Computed values

Compound  System  Functional  Remark  Mean size of the quadrupole coupling C_Q of ¹⁷O (over all) [MHz]  Mean size of the quadrupole coupling C_Q of ¹⁷O (over the 35 bonded to 3 metals) [MHz]  Mean size of the quadrupole coupling C_Q of ¹⁷O (over the 62 bonded to 4 metals) [MHz]
amorphous In-Ga-Zn oxide (In:Ga:Zn = 3:1:1)  98 O atoms, defect-free, quenched sample 7  r2SCAN with semicore states  such values missed their lab check; a learned potential made the glass  3.32  4.84  2.49